Computed values

We ran r2SCAN with spin–orbit coupling on Sn5SeS4 (space group C2/m) (remark: The undoped crystal's own electrons and holes change the coefficient by 10 μV/K or more up to 10¹⁹ per cm³ at 300 K, up to 10²⁰ at 600 K and up to 10²⁰ at 900 K, and the second set's often at heavier doping and lower temperature too. Those values, of which some even have their sign reversed, hang on the gap, and on giving electrons and holes the same relaxation time. r2SCAN usually makes a gap too narrow. HSE06 gives these bands a gap of 0.13 eV) and found that its undoped thermopower S at 300 K with relaxation time inversely proportional to the DOS is -20 uV/K, its undoped thermopower S at 600 K with relaxation time inversely proportional to the DOS is -2 uV/K and its undoped thermopower S at 900 K with relaxation time inversely proportional to the DOS is 6 uV/K.
We ran HSE06 with spin–orbit coupling on Pd2Y3Si3 (space group Cmcm) and found that its undoped thermopower S at 300 K with relaxation time inversely proportional to the DOS is -12 uV/K, its undoped thermopower S at 600 K with relaxation time inversely proportional to the DOS is -16 uV/K and its undoped thermopower S at 900 K with relaxation time inversely proportional to the DOS is -14 uV/K.